Calculated properties

| Formula | Symmetry | Theory | Result |
|---|---|---|---|
| AlBaNbO<sub>6</sub>Ra | F-43m | r2SCAN | bulk modulus 171 GPa |
| BaF<sub>2</sub>HLaO | R-3m | r2SCAN+rVV10 | density 5.27 g/cm³; energy above competing phases 32 meV/atom; cohesive energy 5.54 eV/atom |
| Ag<sub>6</sub>Al<sub>2</sub>Re | I4/mmm | PBEsol | shear modulus 41 GPa; Young's modulus 111 GPa |
| BeH<sub>6</sub>K<sub>2</sub>Si | P3m1 | r2SCAN | density 1.22 g/cm³; energy above competing phases 49 meV/atom; cohesive energy 2.64 eV/atom |